First-principles data

1. Mo3VTe8 (space group P-6m2), antimony atom occupying a tellurium lattice site (site 3 of 4), 1 in every 24 substituted: DFT (LDA) (remark: doubtful: it includes the strain energy of another functional's geometry) substitution energy 1.02 eV
2. CsLiHgSe2 (space group I-4m2): r2SCAN+rVV10 computed widest gap near the Fermi level 1.307 eV, computed gap between filled and empty levels 1.307 eV
3. Au3InAl (space group P21/m), (010)-oriented surface, slab thickness = 6.4 Å: DFT-PBEsol work function 4.59 eV
4. Ba2PN3 (space group Cmcm): DFT-r2SCAN (remark: doubtful) electron effective mass 0.56 electron masses